Simulation summary

Calculations on LaCoIrO6 [P312, No. 149] (at 600 kelvin) with r2SCAN+U yield a 50% quantile of the κL-weighted phonon frequency distribution for a 100 nm grain size of 74 cm-1 and a 90% quantile of the κL-weighted phonon frequency distribution for a 100 nm grain size of 290 cm-1.
With r2SCAN meta-GGA, we obtain for CaNiGa2 [Cmcm] (remark: without LO-TO splitting) an ω_max(Γ) of 231 cm-1.
Calculations on Zn4V2O9 [P2_1, No. 4] with r2SCAN meta-GGA yield a largest linear electro-optic coefficient of 2.06 pm/V, a (n³r)_max of 17.8 pm/V and a maximum electro-optic figure of merit n³r/ε (ε along the field) of 1.30 pm/V.
Calculations on Ca2MgSe3 [Immm] with r2SCAN meta-GGA yield a one-dimensional rms displacement of Ca atoms at 0 K of 0.051 Å, a one-dimensional rms displacement of Mg atoms at 0 K of 0.070 Å and a one-dimensional rms displacement of Se atoms at 0 K of 0.044 Å.
With r2SCAN + SOC, we obtain for free carriers (electrons) in InB5O8(OH)2 [C2, No. 5] a Seebeck coefficient (1e+18 cm⁻³ doping, 600 K) of -617 uV/K, a Seebeck coefficient (1e+19 cm⁻³ doping, 600 K) of -419 uV/K, a Seebeck coefficient (1e+20 cm⁻³ doping, 600 K) of -228 uV/K and a Seebeck coefficient (1e+21 cm⁻³ doping, 600 K) of -72 uV/K.
With r2SCAN meta-GGA, we obtain for scandium carbodiimide [C2/m, No. 12] a wavenumber of the highest-lying longitudinal polar phonon of 2265 cm-1.
Calculations on free carriers (electrons) in Ba2NF [R-3m, No. 166] with r2SCAN + SOC (remark: The undoped crystal's own electrons and holes change the coefficient by 10 μV/K or more up to 10¹⁸ per cm³ at 900 K, and the second set's often at heavier doping and lower temperature too. Those values hang on the gap, and on giving electrons and holes the same relaxation time. r2SCAN usually makes a gap too narrow. HSE06 gives these bands a gap of 1.89 eV) yield a maximum S²σ/τ at room temperature of 11 ×10¹⁰ W/(m K² s), a maximum S²σ/τ at 600 K of 31 ×10¹⁰ W/(m K² s) and a maximum S²σ/τ at 900 K of 56 ×10¹⁰ W/(m K² s).
Calculations on CoGa2O4 [Imma] with r2SCAN+U and PBEsol+U yield a static εr of 11.1. When CoGa2O4 (spinel, Fd-3m) is measured, the static permittivity is 9.2 (single crystal, 0.2-9.2 GHz).
With r2SCAN + SOC, we obtain for Cu2ZnSiSe2S2 [C2, No. 5] an intrinsic electron or hole concentration at 900 K of 3e+16 cm⁻³.
With r2SCAN meta-GGA, we obtain for Ca2VO4Cl [Pbcm, No. 57] (at 300 kelvin) a frequency at 50% cumulative lattice thermal conductivity of 74 cm-1 and a frequency at 90% cumulative lattice thermal conductivity of 272 cm-1.
Calculations on Al2GeO4F2 [Pnma] with r2SCAN meta-GGA yield a one-dimensional rms displacement of Al atoms at 0 K of 0.042 Å, a one-dimensional rms displacement of Ge atoms at 0 K of 0.032 Å, a one-dimensional rms displacement of O atoms at 0 K of 0.050 Å and a one-dimensional rms displacement of F atoms at 0 K of 0.056 Å.
Calculations on double perovskite Ba2LuRuO6 (at 600 kelvin) with r2SCAN meta-GGA yield a lattice thermal conductivity of 3.6 W/(m K), a lattice thermal conductivity κl in the absence of isotopic disorder of 3.6 W/(m K), a phonon thermal conductivity κph in grains of size 100 nm of 2.9 W/(m K), a lattice thermal diffusivity of 1.3 mm²/s, a heat capacity at constant volume (Cv) of 2.76 MJ/(m³ K) and a specific-heat-weighted anharmonic phonon linewidth in percent of frequency of 3.8.
Calculations on Gd3SbO3 [C2/m] (at 300 K) with r2SCAN meta-GGA yield a 50% quantile of the κL-weighted phonon frequency distribution for a 100 nm grain size of 59 cm-1 and a 90% quantile of the κL-weighted phonon frequency distribution for a 100 nm grain size of 162 cm-1.
With r2SCAN meta-GGA, we obtain for GaAsO4 [I41md] (at 300 K) a κL ∥ a (within one 100 nm grain) of 7.9 W/(m K), a phonon thermal conductivity in the b direction inside one 100 nm grain of 7.9 W/(m K) and a κL along c in a single 100 nm grain of 12 W/(m K).
Calculations on SrCa3Ge2 [Pmc2_1, No. 26] with r2SCAN + SOC (remark: The undoped crystal's own electrons and holes change the coefficient by 10 μV/K or more up to 10¹⁸ per cm³ at 600 K and up to 10¹⁹ at 900 K, and the second set's often at heavier doping and lower temperature too. Those values, of which some even have their sign reversed, hang on the gap, and on giving electrons and holes the same relaxation time. r2SCAN usually makes a gap too narrow. HSE06 gives these bands a gap of 0.81 eV) yield a Seebeck coefficient S (undoped, DOS scattering, 600 K) of -558 uV/K and a Seebeck coefficient S (undoped, DOS scattering, 900 K) of -380 uV/K.
With r2SCAN meta-GGA, we obtain for ZnSnP2O7 [P-1, No. 2] (remark: without LO-TO splitting) an ω_max(Γ) of 1146 cm-1.
Calculations on free carriers (electrons) in Ca2Ag3AsO6 [C2/m, No. 12] with HSE06 + SOC yield a maximum S²σ/τ at room temperature of 3.4 ×10¹⁰ W/(m K² s), a maximum S²σ/τ at 600 K of 9.4 ×10¹⁰ W/(m K² s) and a maximum S²σ/τ at 900 K of 17 ×10¹⁰ W/(m K² s).
With r2SCAN meta-GGA, we obtain for CaZn2F6 [P-31m, No. 162] a cell volume per atom of 12.9 Å3/atom.
With r2SCAN meta-GGA, we obtain for CaAg2SiS4 [I222, No. 23] (remark: signs depend on the cell's orientation) a r63 (ionic) of 2.08 pm/V, a r41 (ionic) of 1.37 pm/V and a r52 (ionic) of 0.79 pm/V.
Calculations on CrGeTe3 [R-3] (at 600 K) with r2SCAN+rVV10 yield a median group velocity vg of the heat carriers in the most thermally resistive direction of 1.1 km s⁻¹ and a median lifetime of heat-carrying phonons along the direction of lowest thermal conductivity of 36 ps.
Calculations on Bi3InSe6 [R3m, No. 160] (at 300 kelvin) with r2SCAN+rVV10 yield a phonon thermal conductivity along the a axis of 1.3 W/(m K) and a LTC along the b-axis of 1.3 W/(m K).
Calculations on MgGeTeO6 [P-31c, No. 163] with r2SCAN meta-GGA yield a mean vibrational wavenumber of the Mg sublattice of 262 cm-1, a mean vibrational wavenumber of the Ge sublattice of 287 cm-1, a mean vibrational wavenumber of the Te sublattice of 265 cm-1 and a mean vibrational wavenumber of the O sublattice of 505 cm-1.
With r2SCAN+U, we obtain for Ba3V2O7 [I4/mmm, No. 139] (remark: has imaginary modes; without LO-TO splitting) an ω_max(Γ) of 652 cm-1.
Calculations on valence-band holes in BaAl4Sb2O12 [I4/m, No. 87] with r2SCAN + SOC yield a Seebeck coefficient (1e+18 cm⁻³ doping, 600 K) of 676 uV/K, a Seebeck coefficient (1e+19 cm⁻³ doping, 600 K) of 477 uV/K, a Seebeck coefficient (1e+20 cm⁻³ doping, 600 K) of 281 uV/K and a Seebeck coefficient (1e+21 cm⁻³ doping, 600 K) of 94 uV/K.